DFT results

[transition-state theory on HSE06-D3(BJ)//r²SCAN+rVV10] bare AlN(10-10), etch step *NH + HCl(g) → Cl (on 1 Al) + *NH-H (HCl splitting its H-Cl bond; once the site has reacted with 1 HCl), 0.93 nm² cell (remark: not checked against measurements): log10 k (k in s⁻¹, reaction from the adsorbed state, 25 °C) = 8.8, log10 k (k in s⁻¹, reaction from the adsorbed state, 250 °C) = 10.2, log10 k (k in s⁻¹, reaction from the adsorbed state, 600 °C) = 10.9
[transition-state theory on ωB97M-V//r²SCAN+rVV10] Si(100)-(2×1):H with one H on each dimer atom, etch step (*Si)SiF3 → *SiF + SiF2(g) (SiF2 leaving; once the site has reacted with 2 HF), 1.18 nm² surface cell (remark: r2SCAN+rVV10 missed its lab check on barriers): log10 of the barrier-crossing rate constant in s⁻¹ at 25 °C = -21.7, log10 of the barrier-crossing rate constant in s⁻¹ at 250 °C = -6.5, log10 of the barrier-crossing rate constant in s⁻¹ at 600 °C = 1.5
[transition-state theory on rev-vdW-DF2//r²SCAN+rVV10] amorphous SiO2 with 4.1 OH per nm², reaction O-H* + O-Mg(C5H5)* → (O)2Mg* + CpH (later ligand exchange; following O-H* + MgCp2 → O-Mg(C5H5)* + CpH; the grafted Mg is bonded to one O and one OH of the surface), 1.45 nm² cell (remark: r2SCAN+rVV10 missed its lab check on barriers; one patch of a glass that a learned potential made; the products lie above the transition state): log₁₀ of the first-order rate constant for barrier crossing at 100 °C, in s⁻¹ = 7.9, log₁₀ of the first-order rate constant for barrier crossing at 200 °C, in s⁻¹ = 8.9, log₁₀ of the first-order rate constant for barrier crossing at 300 °C, in s⁻¹ = 9.6, log₁₀ of the first-order rate constant for barrier crossing at 400 °C, in s⁻¹ = 10.1
[transition-state theory on RPBE//r²SCAN+rVV10] otherwise H-covered Ge/Si(001)-(2×1) with 1 ML Ge, reaction SiH2* → Si* + H2(g) (elimination from an adsorbed fragment; the group's H leaves with one of its own H atoms) bridging neighbouring atoms of two dimers in one row (Ge and Ge), 2.36 nm² surface cell (remark: not checked against measurements): log₁₀ of the first-order rate constant for barrier crossing at 400 °C, in s⁻¹ = 0.2, log₁₀ of the first-order rate constant for barrier crossing at 600 °C, in s⁻¹ = 3.3, log₁₀ of the first-order rate constant for barrier crossing at 800 °C, in s⁻¹ = 5.2, log₁₀ of the first-order rate constant for barrier crossing at 1000 °C, in s⁻¹ = 6.6
[transition-state theory on r²SCAN+rVV10] otherwise clean GaAs(110), reaction CH3* + H* → CH4(g) (recombinative desorption) at two top atoms that surface each other across a trough (Ga-CH3 and As-H), 1.35 nm² cell (remark: this method missed its lab check on barriers): log₁₀ of the first-order rate constant for barrier crossing at 400 °C, in s⁻¹ = 4.5, log₁₀ of the first-order rate constant for barrier crossing at 550 °C, in s⁻¹ = 6.0, log₁₀ of the first-order rate constant for barrier crossing at 700 °C, in s⁻¹ = 7.0
[transition-state theory on HSE06-D3(BJ)//r²SCAN+rVV10] β-Si₃N₄(0001), surface coverage 6.0 NH₂ nm⁻² and 6.0 NH nm⁻², reaction N-H* + Hf(NEtMe)4 → N-Hf(NEtMe)3* + HNEtMe (first ligand exchange), 1.50 nm² surface cell (remark: r2SCAN+rVV10 missed its lab check on barriers): log10 of the surface reaction rate constant in s⁻¹, starting from the adsorbed state, at 100 °C = 1.6, log10 of the surface reaction rate constant in s⁻¹, starting from the adsorbed state, at 200 °C = 3.8, log10 of the surface reaction rate constant in s⁻¹, starting from the adsorbed state, at 300 °C = 5.2, log10 of the surface reaction rate constant in s⁻¹, starting from the adsorbed state, at 400 °C = 6.2
[transition-state theory on HSE06-D3(BJ)//r²SCAN+rVV10] otherwise hydrogen-covered (0001̄) face of 4H-SiC with bilayer steps, reaction C3H8(g) → CH(CH3)2* + H* (dissociative adsorption; CH(CH3)2 goes to the Si atom and H to the C atom) at an atom of a step's edge and a top atom bonded to it (bare Si and bare C), 2.62 nm² surface cell (remark: r2SCAN+rVV10 missed its lab check on barriers): log10 of the surface reaction rate constant in s⁻¹, starting from the adsorbed state, at 1100 °C = 7.8, log10 of the surface reaction rate constant in s⁻¹, starting from the adsorbed state, at 1350 °C = 8.6
[transition-state theory on rev-vdW-DF2//r²SCAN+rVV10] Ge(111), with one H on each top Ge atom, etch step (*Ge)3GeH + HF(g) + H2O(g) → (*Ge)3GeF + H2(g) + H2O(g) (HF replacing H, with H2O as the proton's relay), 1.25 nm² cell (remark: r2SCAN+rVV10 missed its lab check on barriers): log10 k (k in s⁻¹, reaction from the adsorbed state, 25 °C) = -8.2, log10 k (k in s⁻¹, reaction from the adsorbed state, 250 °C) = -0.2, log10 k (k in s⁻¹, reaction from the adsorbed state, 600 °C) = 4.0
[transition-state theory on rev-vdW-DF2//r²SCAN+rVV10] W(110) with a terrace Cl coverage of 5.3 nm⁻², etch step *WO2 + *Cl → WO2Cl(g) (the W is an adatom, and takes Cl from the terrace), 1.13 nm² surface cell (remark: not checked against measurements; the products lie above the transition state): log10 of the barrier-crossing rate constant in s⁻¹ at 25 °C = -0.4, log10 of the barrier-crossing rate constant in s⁻¹ at 250 °C = 5.4, log10 of the barrier-crossing rate constant in s⁻¹ at 600 °C = 8.4
[transition-state theory on rev-vdW-DF2//r²SCAN+rVV10] θ-TaN(0001), with a full layer of NH in the places of the next N, reaction N-H* + HfCl4 → N-HfCl3* + HCl (first ligand exchange), 0.89 nm² cell (remark: r2SCAN+rVV10 missed its lab check on barriers; its electronic state is in doubt): log10 of the surface reaction rate constant in s⁻¹, starting from the adsorbed state, at 100 °C = 9.2, log10 of the surface reaction rate constant in s⁻¹, starting from the adsorbed state, at 200 °C = 10.0, log10 of the surface reaction rate constant in s⁻¹, starting from the adsorbed state, at 300 °C = 10.6, log10 of the surface reaction rate constant in s⁻¹, starting from the adsorbed state, at 400 °C = 10.9